| Crystal | Symmetry | Functional | Result |
|---|---|---|---|
| monoclinic H2MnO8Se2 | P2_1/c, #14 | r²SCAN+U | average volume of manganese atoms by Bader partitioning 9.9 Å^3; average volume of hydrogen atoms by Bader partitioning 1.6 Å^3; average volume of selenium atoms by Bader partitioning 8.3 Å^3; average volume of oxygen atoms by Bader partitioning 16.7 Å^3 |
| Ta2W | P-3m1 | r²SCAN | average volume of tantalum atoms by Bader partitioning 16.1 Å^3; average volume of tungsten atoms by Bader partitioning 19.5 Å^3 |
| cubic InMnNi4 | F-43m, #216 | r²SCAN | average volume of manganese atoms by Bader partitioning 11.8 Å^3; average volume of nickel atoms by Bader partitioning 12.2 Å^3; average volume of indium atoms by Bader partitioning 15.7 Å^3 |
| CrFe3 | Fm-3m | r²SCAN | average volume of chromium atoms by Bader partitioning 11.1 Å^3; average volume of iron atoms by Bader partitioning 12.2 Å^3 |
| orthorhombic Bi2Ir | Pnnm, #58 | r²SCAN+rVV10 | average volume of iridium atoms by Bader partitioning 22.9 Å^3; average volume of bismuth atoms by Bader partitioning 26.1 Å^3 |
| cubic CdLiSb | F-43m, #216 | r²SCAN+rVV10 | average volume of lithium atoms by Bader partitioning 4.1 Å^3; average volume of cadmium atoms by Bader partitioning 26.0 Å^3; average volume of antimony atoms by Bader partitioning 43.4 Å^3 |
| tetragonal CaGaSi | I4_1md, #109 | r²SCAN | average volume of calcium atoms by Bader partitioning 14.2 Å^3; average volume of gallium atoms by Bader partitioning 23.0 Å^3; average volume of silicon atoms by Bader partitioning 26.2 Å^3 |
| orthorhombic Cu5Ga2Y | Immm, #71 | r²SCAN | average volume of yttrium atoms by Bader partitioning 15.7 Å^3; average volume of copper atoms by Bader partitioning 14.6 Å^3; average volume of gallium atoms by Bader partitioning 16.2 Å^3 |